Simulation summary

| Crystal | Symmetry | Theory | Result |
|---|---|---|---|
| SrLuAlO4 | I4mm | hybrid DFT (HSE06) | calculated energy band gap 5.5 eV |
| Li2MnCl4 | Imma, #74 | r2SCAN+U+rVV10 | maximum local magnetic moment 4.48 μB; volume magnetization μ0M 0.00 T; energy by which FM order is favored over the best competing order -1 meV per magnetic atom |